Calculated properties

A surface Al atom (bonded to 9 Al, and to Zn of the adsorbate; 0.1 Å above the adsorbate-free surface's top heavy atom; one of 2 alike) beside intact adsorbed ZnEt2 on uncovered (111) face of aluminum (surface concentration Γ = 0.91 nm⁻²) was studied in r2SCAN+rVV10 (remark: at best metastable, as a reacted form is lower), where its minimum Al–Al bond length equals 2.79 Å, its longest Al-Al bond distance equals 2.92 Å and its surface–adsorbate Al–Zn bond length equals 2.58 Å.